We ran HSE06 band edges on the r²SCAN+rVV10 line-up on a wurtzite-type GaN(0001) capacitor with N-terminated TiN(111) electrodes at zero bias (8 cation planes thick, rock-salt TiN strained to fit the film, abrupt single-domain model) (remark: this method missed its lab check; the electrode is strained by up to 6.6%; an electrode reconstructed; sensitive to the k-mesh; in GaN, electron barriers came out too high and hole barriers too low) and found that its electron barrier (interface that the polarization points away from) is 1.46 eV, its electron barrier (interface that the polarization points toward) is 1.35 eV, its hole barrier (interface that the polarization points away from) is 1.82 eV and its hole barrier (interface that the polarization points toward) is 1.92 eV.
We ran r²SCAN+rVV10 on a freestanding (11-20)-oriented film of wurtzite ZnO (P63mc, 10 cation layers thick) (with 1 × (3 O replaced by 2 N) on each face per 29 Å² cell) (remark: not checked against measurements) and found that its surface stress along the cell's 5.20 Å edge (positive if tensile) is -2.65 N/m, its surface stress perpendicular to the cell's 5.20 Å edge (positive if tensile) is -1.53 N/m and its magnitude of the shear surface stress along the cell's 5.20 Å edge is 0.52 N/m.
When the reaction cyclo[C(CH3)CH2CH2CH2CH2]* → cyclo[C(CH3)CH2CH2CH2CH]* + H* on Ir(111) is calculated with RPBE//rev-vdW-DF2, the activation barrier from the adsorbed reactant is 0.39 eV.
When the reaction [CHO2]* + Mo(CO)6 → [CHO2]Mo(CO)5* + CO at a full inhibitor layer of HCOOH (bound by HCOOH + NH2* → CHO2* + NH3; 4.3 per nm²), less one molecule per cell, on amorphous Si3N4 with 4.3 NH2 and 4.3 NH per nm² (1.16 nm² cell) is calculated with r²SCAN+rVV10 (remark: one patch of a glass that a learned potential made; the slab has a lower form), the Bader charge of the reacting O atom at the transition state is -1.22 e, the Bader charge of the reacting Mo atom at the transition state is 1.47 e and the Bader charge of the reacting C atom at the transition state is 1.17 e.